{"formula": "Ta2IrAl3", "sg": "P63/mmc, no. 194", "case": "P = 8 GPa", "xc": "PBEsol", "average volume per atom [Å³/atom]": 14.6}